Computed values

SCAN+rVV10 gives Cr2FeAl (#47) (remark: doubtful) a density of states within about 0.2 eV of the Fermi level of 0.400 states/eV per atom, a mean Fermi velocity of 3.104 10⁵ m/s, a spin polarisation near the Fermi level of -34.42 % and a largest spin moment on one atom of 2.766 μB. r2SCAN+D3(BJ)-ATM gives LiO (#136) a static dielectric constant of 6. r²SCAN gives InGa2AsBi2 (#119) a density of 6.732 g/cm³, a mean distance to the nearest neighbour of 2.669 Å, a lattice constant a of 4.408 Å, a lattice constant c of 18.97 Å and a mean distance from the Bi site to its 4 nearest neighbours of 2.793 Å. HSE12 predicts that CuAgCdSnS4 (#82) has a mean electron effective mass of 0.17 electron masses. B3LYP gives CdSbP (#5) (uniaxially strained by +0.5% along [100]) (remark: without LO-TO splitting) a highest zone-center phonon frequency of 408 cm⁻¹. GGA-PBEsol gives BeZn2SeTe2 (P63mc) an elastic Debye temperature of 264.8 K. HSE gives Ti3CuRh2 (#123) a theoretical band gap of 0.0 eV. r²SCAN predicts that SrAgPt2Sn (I-4m2) (on the lattice of SrMgPt2Sn) has a density of states within about 0.2 eV of the Fermi level of 0.469 states/eV per atom, a Drude plasma energy (mean over directions) of 5.146 eV, a Drude plasma energy (in the basal plane) of 5.274 eV, a Drude plasma energy (along c) of 4.879 eV, a resistivity times mean free path, ρλ (mean over directions) of 13.75 10⁻¹⁶ Ω m² and a resistivity times mean free path, ρλ (in the basal plane) of 13.04 10⁻¹⁶ Ω m².